Crystal & Space group & Case & Functional & Remark & Result \\
\hline
rhombohedral SrPbCl4 & R-3m, no. 166 & superlattice, 1/1 stacking & r²SCAN & doubtful & hole effective mass (harmonic mean over directions) 1.115 m0 \\
monoclinic Hf2SnS4Se2 & Cm, no. 8 & - & r2SCAN+D3(BJ) & - & hole effective mass (harmonic mean over directions) 0.501 m0 \\
monoclinic Ba2CaB2S6 & C2/m, no. 12 & - & r²SCAN & - & hole effective mass (harmonic mean over directions) 0.730 m0 \\
monoclinic Rb6H4IBr & C2/m, no. 12 & - & HSE06 & doubtful & hole effective mass (harmonic mean over directions) 2.667 m0 \\
monoclinic RaSnCl5F & Cm, no. 8 & - & GGA-PBEsol & doubtful & hole effective mass (harmonic mean over directions) 1.788 m0 \\
tetragonal CuAgB2S4 & I-4, no. 82 & - & GGA-PBEsol & - & hole effective mass (harmonic mean over directions) 0.742 m0; shear modulus (VRH average) 46.43 GPa; Young's modulus (Voigt–Reuss–Hill average) 122.8 GPa; highest Gamma-point phonon wavenumber of the calculated cell 648.9 cm^-1; mixing enthalpy with respect to I-42d CuBS2 and I-42d AgBS2 27.46 meV/atom; Poisson's ratio ν_H in the Hill approximation 0.323 \\
Ag2Au2SnPbO4 & C2 & - & BEEF-vdW & - & hole effective mass (harmonic mean over directions) 0.627 m0; mixing enthalpy with respect to C2/c AgAuPbO2 and C2/c AgAuSnO2 -2.879 meV/atom \\
trigonal CaTlO6I & P312, no. 149 & - & AK13 & doubtful & hole effective mass (harmonic mean over directions) 5.420 m0 \\
cubic magnesium hexafluorogermanate & Fm-3m, no. 225 & - & LDA & doubtful & hole effective mass (harmonic mean over directions) 2.678 m0 \\
triclinic Cd2MgZn3Se6 & P1, no. 1 & - & GGA-PBEsol & - & hole effective mass (harmonic mean over directions) 0.234 m0 \\
monoclinic RbTaSBr4 & C2, no. 5 & - & LDA & - & hole effective mass (harmonic mean over directions) 1.419 m0 \\
monoclinic RbAuSeS2 & C2/c, no. 15 & - & GGA-PBEsol & doubtful & hole effective mass (harmonic mean over directions) 0.705 m0 \\
trigonal SrCa2As2 & P-3m1, no. 164 & - & GGA-PBEsol & - & hole effective mass (harmonic mean over directions) 0.493 m0; shear modulus (VRH average) 21.70 GPa; Young's modulus (Voigt–Reuss–Hill average) 55.04 GPa; single-crystal elastic constant C11 72.25 GPa; single-crystal elastic constant C12 32.59 GPa \\
monoclinic ordered CuIn0.5Ga0.5W2O8 & C2, no. 5 & - & r²SCAN & - & hole effective mass (harmonic mean over directions) 2.302 m0; highest Gamma-point phonon wavenumber of the calculated cell 874.8 cm^-1; mixing enthalpy with respect to C2/c CuInW2O8 and C2/c CuGaW2O8 7.484 meV/atom \\
monoclinic MgCdCuInSe4 & Cm, no. 8 & - & HSE12s & doubtful & hole effective mass (harmonic mean over directions) 0.455 m0 \\
Ag2HgSiS2Se2 & C2 & - & rev-vdW-DF2 & - & hole effective mass (harmonic mean over directions) 1.004 m0 \\
tetragonal BeCuAgSiS4 & I-4, no. 82 & - & PBEsol+D3 & - & hole effective mass (harmonic mean over directions) 0.519 m0 \\
monoclinic Ba2BiSbO2Te3 & Cm, no. 8 & - & r2SCAN-L & doubtful & hole effective mass (harmonic mean over directions) 0.321 m0 \\
rhombohedral KBa2TlI6 & R3, no. 146 & - & GGA-PBEsol & - & hole effective mass (harmonic mean over directions) 3.775 m0; shear modulus (VRH average) 2.69 GPa; Young's modulus (Voigt–Reuss–Hill average) 7.55 GPa; single-crystal elastic constant C11 19.01 GPa; single-crystal elastic constant C12 14.05 GPa \\
K2NaBi & F-43m & - & mBEEF & - & hole effective mass (harmonic mean over directions) 0.214 m0 \\
KNa2P & Fm-3m & - & LDA & - & hole effective mass (harmonic mean over directions) 0.317 m0; shear modulus (VRH average) 17.99 GPa; Young's modulus (Voigt–Reuss–Hill average) 44.72 GPa; single-crystal elastic constant C11 48.15 GPa; single-crystal elastic constant C12 19.40 GPa \\
Ba2In2O5 & C2/m & - & GGA-PBEsol & doubtful: two programs disagree under PBEsol & hole effective mass (harmonic mean over directions) 1.394 m0 \\
monoclinic Sr4GeSeI2 & P2/m, no. 10 & - & r2SCAN+rVV10 & doubtful & hole effective mass (harmonic mean over directions) 0.404 m0 \\
orthorhombic Ca3SSe2 & Immm, no. 71 & - & LDA & - & hole effective mass (harmonic mean over directions) 0.413 m0 \\